DFT results

Within r2SCANh, delafossite copper gallium oxide in No. 166 is found to have a net magnetic moment of 0.00 μB/atom.

Within r2SCAN+rVV10, lithium gallium telluride in No. 112 is found to have a net magnetic moment of 0.00 μB/atom.